tetragonal TaMnIrZn (No. 119) by r²SCAN => bulk elastic modulus 194 GPa